Simulation summary

crystal; system; functional; result
otherwise H-covered 4H-SiC(000-1); reaction SiH2Cl2(g) → SiHCl2* + H* (dissociative adsorption) at two neighbouring top atoms (bare C and bare C), 0.98 nm² supercell; r2SCAN+rVV10; "TS distance between the Si and C atoms that become bonded 4.47 angstrom; TS distance between the H and C atoms that become bonded 1.62 angstrom; TS bond length of the Si–H bond that is cleaved 1.59 angstrom; lower bound on ν_imag at the transition state 465 cm-1"
F-terminated α-cristobalite SiO₂(101) (4.9 F nm⁻²); "etch step (*O)SiF3 + CF2(g) → SiF3-CF2-*O (CF2 inserting into the Si-O back bond; once the site has reacted with 2 HF), cell area 1.63 nm²"; r2SCAN+rVV10; "Si-C distance at the transition state (a bond that the reaction forms) 1.89 Å; O-C distance at the transition state (a bond that the reaction forms) 1.95 Å; scissile Si–O bond length in the transition structure 1.87 angstrom"